Computed values

## reaction of [Ca(C$_{2}$H$_{6}$O$_{7}$P$_{2}$)(H$_{2}$O)$_{5}$] with H$_{2}$O in water to give [Ca(C$_{2}$H$_{5}$O$_{7}$P$_{2}$)(H$_{2}$O)$_{6}$]⁻ and H⁺, ligand, in any protonation state: 1-hydroxyethane-1,1-diphosphonate
LC-ωPBE-D3(BJ)/SMD//B3LYP-D4 with no outer waters and a literature proton hydration energy results
remark: the same calculation in ωB97M-V/SMD missed its lab check; the method's mean absolute error on like measurements is 4.1 log units
−log K$_{a}$ at 25 °C: 12.0

## conversion of [Ag(NO$_{3}$)(H$_{2}$O)$_{3}$] to [Ag(NO$_{3}$)(OH)(H$_{2}$O)]⁻ in water by H⁺ dissociation coupled with H$_{2}$O elimination, ligand, in any protonation state: nitrate
ωB97M-V/SMD//B3LYP-D4 with 12 explicit outer waters results
remark: this method missed its lab check; the method's mean absolute error on like measurements is 1.6 log units
−log K$_{a}$ at 25 °C: 12.4
Δ$_{r}$G° at 25 °C: 70.9 kJ/mol

## [Sc(C$_{2}$HO$_{4}$)(H$_{2}$O)$_{5}$]2+ = [Sc(C$_{2}$O$_{4}$)(H$_{2}$O)$_{5}$]+ + H+ (aqueous), ligand, in any protonation state: oxalate
PBE0-D3(BJ)/SMD//B3LYP-D4 with no outer waters and a literature proton hydration energy results
remark: the same calculation in ωB97M-V/SMD missed its lab check; the method's mean absolute error on like measurements is 4.1 log units
−log K$_{a}$ at 25 °C: -3.8

## acid ionization [MoO$_{2}$(C$_{3}$H$_{3}$O$_{4}$)$_{2}$(H$_{2}$O)](aq) ⇌ H⁺(aq) + [MoO$_{2}$(C$_{3}$H$_{2}$O$_{4}$)(C$_{3}$H$_{3}$O$_{4}$)(H$_{2}$O)]⁻(aq), ligand, in any protonation state: malonate
ωB97M-V/SMD//B3LYP-D4 with 12 explicit outer waters results
remark: this method missed its lab check; the method's mean absolute error on like measurements is 1.6 log units; a species often fell apart among outer waters
−log K$_{a}$ at 25 °C: 3.4
Δ$_{r}$G° at 25 °C: 19.4 kJ/mol

## acid ionization [ScF$_{3}$(H$_{2}$O)$_{3}$](aq) ⇌ H⁺(aq) + [ScF$_{3}$(OH)(H$_{2}$O)$_{2}$]⁻(aq)
LC-ωPBE-D3(BJ)/SMD//B3LYP-D4 with no outer waters and a literature proton hydration energy results
remark: the same calculation in ωB97M-V/SMD missed its lab check; the method's mean absolute error on like measurements is 4.1 log units
−log K$_{a}$ at 25 °C: 11.7

## [VO(NH$_{3}$)(H$_{2}$O)$_{4}$]2+ = [VO(NH$_{3}$)(OH)(H$_{2}$O)$_{3}$]+ + H+ (aqueous)
ωB97M-V/SMD//B3LYP-D4 with no outer waters and a literature proton hydration energy results
remark: this method missed its lab check; the method's mean absolute error on like measurements is 4.1 log units
−log K$_{a}$ at 25 °C: -1.0
Δ$_{r}$G° at 25 °C: -5.6 kJ/mol

## the aqueous equilibrium [Ni(CH2N5)2(H2O)4] ⇌ [Ni(CH2N5)2(OH)(H2O)3]⁻ + H⁺, ligand, in any protonation state: 5-aminotetrazolate
ωB97M-V/SMD//B3LYP-D4 with 12 explicit outer waters results
remark: this method missed its lab check; the method's mean absolute error on like measurements is 1.6 log units; a species may have a lower form
−log K$_{a}$ at 25 °C: 9.5
Δ$_{r}$G° at 25 °C: 54.4 kJ/mol

## the aqueous equilibrium [Co(CH2N5)2(H2O)4] ⇌ [Co(CH2N5)2(OH)(H2O)]⁻ + 2 H2O + H⁺, ligand, in any protonation state: 5-aminotetrazolate
ωB97M-V/C-PCM//B3LYP-D4 with no outer waters and a literature proton hydration energy results
remark: the same calculation in ωB97M-V/SMD missed its lab check
−log K$_{a}$ at 25 °C: 9.0

## [Bi(C$_{4}$H$_{5}$O$_{6}$)(H$_{2}$O)$_{7}$]²⁺ = [Bi(C$_{4}$H$_{4}$O$_{6}$)(H$_{2}$O)$_{5}$]⁺ + 2 H$_{2}$O + H⁺ (aqueous), ligand, in any protonation state: L-tartrate
ωB97M-V/SMD//B3LYP-D4 with 12 explicit outer waters results
remark: this method missed its lab check; the method's mean absolute error on like measurements is 1.6 log units
−log K$_{a}$ at 25 °C: -1.0
Δ$_{r}$G° at 25 °C: -5.9 kJ/mol

## [Zr(C$_{3}$H$_{3}$O$_{4}$)(OH)(H$_{2}$O)$_{4}$]2+ = [Zr(C$_{3}$H$_{2}$O$_{4}$)(OH)(H$_{2}$O)$_{4}$]+ + H+ (aqueous), ligand, in any protonation state: malonate
ωB97M-V/SMD//B3LYP-D4 with 12 explicit outer waters plus a DLPNO-CCSD(T) correction found without them results
remark: the same calculation in ωB97M-V/SMD missed its lab check; the method's mean absolute error on like measurements is 1.9 log units
−log K$_{a}$ at 25 °C: -1.5

## the aqueous equilibrium [TaO(C2HO4)(C2O4)(H2O)2] ⇌ [Ta(C2O4)2(OH)2(H2O)]⁻ + H⁺, ligand, in any protonation state: oxalate
r2SCAN-D4/SMD//B3LYP-D4 with 12 explicit outer waters results
remark: the same calculation in ωB97M-V/SMD missed its lab check; the method's mean absolute error on like measurements is 2.6 log units
−log K$_{a}$ at 25 °C: -2.1

## [Cr(HSO$_{4}$)(H$_{2}$O)$_{5}$]2+ = [Cr(SO$_{4}$)(H$_{2}$O)$_{5}$]+ + H+ (aqueous), ligand, in any protonation state: sulfate
r2SCAN-D4/SMD//B3LYP-D4 with no outer waters and a literature proton hydration energy results
remark: the same calculation in ωB97M-V/SMD missed its lab check; the method's mean absolute error on like measurements is 4.0 log units
−log K$_{a}$ at 25 °C: -10.6

## dissociation of [Pb(C$_{2}$H$_{3}$O$_{2}$)(H$_{2}$O)$_{3}$]⁺ into [Pb(C$_{2}$H$_{3}$O$_{2}$)(OH)(H$_{2}$O)], H$_{2}$O and H⁺ in water, ligand, in any protonation state: acetate
PBE0-D3(BJ)/SMD//B3LYP-D4 with no outer waters and a literature proton hydration energy results
remark: the same calculation in ωB97M-V/SMD missed its lab check; the method's mean absolute error on like measurements is 4.1 log units
−log K$_{a}$ at 25 °C: 8.7

## conversion of [Mn(C$_{6}$H$_{4}$O$_{2}$)(H$_{2}$O)$_{4}$] to [Mn(C$_{6}$H$_{4}$O$_{2}$)(OH)(H$_{2}$O)$_{2}$]⁻ in water by H⁺ dissociation coupled with H$_{2}$O elimination, ligand, in any protonation state: catecholate
ωB97M-V/C-PCM//B3LYP-D4 with no outer waters and a literature proton hydration energy results
remark: the same calculation in ωB97M-V/SMD missed its lab check
−log K$_{a}$ at 25 °C: 12.7

## [Fe(C$_{2}$H$_{8}$N$_{2}$)(H$_{2}$O)$_{4}$]2+ = [Fe(C$_{2}$H$_{8}$N$_{2}$)(OH)(H$_{2}$O)$_{3}$]+ + H+ (aqueous), ligand, in any protonation state: ethylenediamine
ωB97M-V/C-PCM//B3LYP-D4 with no outer waters and a literature proton hydration energy results
remark: the same calculation in ωB97M-V/SMD missed its lab check
−log K$_{a}$ at 25 °C: 7.8

## aqueous deprotonation reaction [Sn(C$_{2}$H$_{4}$NO$_{2}$)(H$_{2}$O)$_{2}$]⁺ → [Sn(C$_{2}$H$_{4}$NO$_{2}$)(OH)(H$_{2}$O)] + H⁺, ligand, in any protonation state: glycinate
LC-ωPBE-D3(BJ)/SMD//B3LYP-D4 with no outer waters and a literature proton hydration energy results
remark: the same calculation in ωB97M-V/SMD missed its lab check; the method's mean absolute error on like measurements is 4.1 log units
−log K$_{a}$ at 25 °C: 3.3

## aqueous deprotonation reaction [Co(C$_{2}$O$_{4}$)(H$_{2}$O)$_{4}$]⁺ → [Co(C$_{2}$O$_{4}$)(OH)(H$_{2}$O)$_{3}$] + H⁺, ligand, in any protonation state: oxalate
r2SCAN-D4/SMD//B3LYP-D4 with 12 explicit outer waters results
remark: the same calculation in ωB97M-V/SMD missed its lab check; the method's mean absolute error on like measurements is 2.6 log units
−log K$_{a}$ at 25 °C: 4.1

## ionization equilibrium [Cu(C$_{10}$H$_{13}$N$_{2}$O$_{8}$)]⁻ ⇌ H⁺ + [Cu(C$_{10}$H$_{12}$N$_{2}$O$_{8}$)]²⁻ in water, ligand, in any protonation state: ethylenediaminetetraacetate
r2SCAN-D4/SMD//B3LYP-D4 with 12 explicit outer waters results
remark: the same calculation in ωB97M-V/SMD missed its lab check; the method's mean absolute error on like measurements is 2.6 log units
−log K$_{a}$ at 25 °C: 4.2

## ionization equilibrium [AsO$_{2}$(C$_{2}$H$_{3}$O$_{2}$)(OH)]⁻ ⇌ H⁺ + [AsO$_{3}$(C$_{2}$H$_{3}$O$_{2}$)]²⁻ in water, ligand, in any protonation state: acetate
ωB97M-V/SMD//B3LYP-D4 with 12 explicit outer waters results
remark: this method missed its lab check; the method's mean absolute error on like measurements is 1.6 log units; a species may have a lower form
−log K$_{a}$ at 25 °C: 7.8
Δ$_{r}$G° at 25 °C: 44.4 kJ/mol

## the aqueous equilibrium [Ce(C3H3O4)(OH)(H2O)6]²⁺ ⇌ [Ce(C3H2O4)(OH)(H2O)4]⁺ + 2 H2O + H⁺, ligand, in any protonation state: malonate
ωB97M-V/SMD//B3LYP-D4 with no outer waters and a literature proton hydration energy results
remark: this method missed its lab check; the method's mean absolute error on like measurements is 4.1 log units
−log K$_{a}$ at 25 °C: -3.4
Δ$_{r}$G° at 25 °C: -19.5 kJ/mol

## conversion of [Bi(C$_{6}$H$_{5}$O$_{7}$)(H$_{2}$O)$_{4}$] to [Bi(C$_{6}$H$_{4}$O$_{7}$)(H$_{2}$O)$_{3}$]⁻ in water by H⁺ dissociation coupled with H$_{2}$O elimination, ligand, in any protonation state: citrate
r2SCAN-D4/SMD//B3LYP-D4 with no outer waters and a literature proton hydration energy results
remark: the same calculation in ωB97M-V/SMD missed its lab check; the method's mean absolute error on like measurements is 4.0 log units
−log K$_{a}$ at 25 °C: 6.4

## acid ionization [Pt(SO$_{4}$)(H$_{2}$O)$_{3}$](aq) ⇌ H⁺(aq) + [Pt(SO$_{4}$)(OH)(H$_{2}$O)$_{2}$]⁻(aq), ligand, in any protonation state: sulfate
ωB97M-V/C-PCM//B3LYP-D4 with no outer waters and a literature proton hydration energy results
remark: the same calculation in ωB97M-V/SMD missed its lab check
−log K$_{a}$ at 25 °C: -0.2

## loss of H⁺ and H$_{2}$O from [Sn(NH$_{3}$)(H$_{2}$O)$_{4}$]²⁺ to give [Sn(NH$_{3}$)(OH)(H$_{2}$O)$_{2}$]⁺ in aqueous solution
DLPNO-CCSD(T)/CBS//B3LYP-D4 plus ωB97M-V/SMD solvation with no outer waters and a literature proton hydration energy results
remark: the same calculation in ωB97M-V/SMD missed its lab check; the method's mean absolute error on like measurements is 4.4 log units
−log K$_{a}$ at 25 °C: -2.4

## aqueous deprotonation reaction [Pt(HSO$_{4}$)(H$_{2}$O)$_{3}$]⁺ → [Pt(SO$_{4}$)(H$_{2}$O)$_{3}$] + H⁺, ligand, in any protonation state: sulfate
LC-ωPBE-D3(BJ)/SMD//B3LYP-D4 with no outer waters and a literature proton hydration energy results
remark: the same calculation in ωB97M-V/SMD missed its lab check; the method's mean absolute error on like measurements is 4.1 log units
−log K$_{a}$ at 25 °C: -5.8